Simulation summary

## tetragonal As2 Ba2 O2 Zn3 (space group I4/mmm), (105) face
DFT-r2SCAN results
remark: may be polar
specific surface energy: 0.77 J m⁻²